TaNbO4 (space group P21/c), biaxial ε∥ = +1.2%, (100) plane by SevenNet-l3i5 (machine-learned potential) -> atomic volume 12.3 Å3/atom
ScGaAl2N4 (space group Cm), (010) in-plane biaxial strain of +2.4%, no out-of-plane cell relaxation by PBE (remark: without LO-TO splitting) -> highest Γ-point phonon frequency 661 cm^-1